PBEsol+DMFT predicts that nickel trialuminide (space group P6$_{3}$/mmc) (at the lattice parameters of IrAl$_{3}$) has a max. long-lived d moment (PM state) of 0.043 μ_B, a maximum short-time (τ = 0) d-shell moment of 0.980 μ_B and a m*/m$_{band}$ of 1.077. PBEsol+DMFT predicts that AgCr$_{2}$Cu (space group P4/mmm) has a max. long-lived d moment (PM state) of 3.899 μ_B and a maximum short-time (τ = 0) d-shell moment of 4.059 μ_B. PBEsol+DMFT predicts that As$_{6}$MoTaW$_{4}$ (space group P3m1) has a max. long-lived d moment (PM state) of 0.194 μ_B, a maximum short-time (τ = 0) d-shell moment of 1.805 μ_B and a m*/m$_{band}$ of 1.023. PBEsol+DMFT gives MoN$_{2}$Ta$_{3}$ (space group P$\bar{3}$m1) (P$\bar{3}$m1 ordering, 25% unlike pairs) a max. long-lived d moment (PM state) of 0.157 μ_B, a maximum short-time (τ = 0) d-shell moment of 1.777 μ_B and a m*/m$_{band}$ of 1.067. PBEsol+DMFT gives FeRu$_{3}$ (space group I4/mmm) a max. long-lived d moment (PM state) of 0.920 μ_B, a maximum short-time (τ = 0) d-shell moment of 2.083 μ_B and a m*/m$_{band}$ of 1.621. PBEsol+DMFT gives chromium titanium aluminium carbide (space group P6$_{3}$/mmc) (uniaxial [0001] strain of -1%) a max. long-lived d moment (PM state) of 0.569 μ_B, a maximum short-time (τ = 0) d-shell moment of 1.982 μ_B and a m*/m$_{band}$ of 1.537. PBEsol+DMFT gives Co$_{8}$Nb$_{2}$NiTa (space group P3m1) a max. long-lived d moment (PM state) of 0.315 μ_B, a maximum short-time (τ = 0) d-shell moment of 1.746 μ_B and a m*/m$_{band}$ of 1.478. PBEsol+DMFT gives V5MnFe4 (space group P4/mmm) a max. long-lived d moment (PM state) of 0.750 μ_B, a maximum short-time (τ = 0) d-shell moment of 1.881 μ_B and a m*/m$_{band}$ of 1.793. PBEsol+DMFT gives Mn2AgSnTe4 (space group I-42m) a max. long-lived d moment (PM state) of 4.228 μ_B and a maximum short-time (τ = 0) d-shell moment of 4.285 μ_B. PBEsol+DMFT predicts that TiVO4 (space group I41md) (-1% uniaxial strain along [100]) has a max. long-lived d moment (PM state) of 0.939 μ_B and a maximum short-time (τ = 0) d-shell moment of 1.548 μ_B. PBEsol+DMFT gives Li$_{2}$MnSe$_{4}$Si (space group I$\bar{4}$2m) a max. long-lived d moment (PM state) of 4.788 μ_B and a maximum short-time (τ = 0) d-shell moment of 4.810 μ_B. PBEsol+DMFT gives MnNi7 (space group R-3m) a max. long-lived d moment (PM state) of 3.516 μ_B and a maximum short-time (τ = 0) d-shell moment of 3.675 μ_B.